Simulation summary

Q: What does LDA give for a nanosheet of Bi1 F2 N2 Sb1 in #15 (2-layer)?
A: The IP is 6.84 eV.

Q: What does HSE06 give for ordered Ge₀.₇₅Si₀.₂₅(112̄0) surface in #156 (hydrogen-terminated film, 5.9 Å thick)?
A: The IP is 5.46 eV.

Task: estimate the PBEsol+D3 result for the (10-10) surface of wurtzite InAs in P63mc (11.2 Å film).
Answer: IP 4.83 eV
In experiments on InAs (F-43m), the ionisation energy is 5.3 eV (photoemission threshold).

Q: What does LDA give for hexagonal germania(0001) surface (7.5 Å thick)?
A: The IP is 8.47 eV.

Q: What does PBE give for S1 Te2 Zn3(100) surface in #119 (6.3 Å thick)?
A: The IP is 5.22 eV.

Task: estimate the PBE+D3(BJ) result for a nanosheet of Bi1 Sb1 Se1 Te2 in #160 (2-layer) (remark: doubtful).
Answer: IP 4.86 eV

Task: estimate the HSE06 result for a neutral S antisite on the Se site (SSe) in a sheet of Ge1 S1 Se1 (36-atom supercell) (remark: doubtful).
Answer: IP 6.62 eV

Task: estimate the r2SCAN+rVV10 result for a sheet of Bi2Te2S in R-3m (3 layers).
Answer: IP 5.17 eV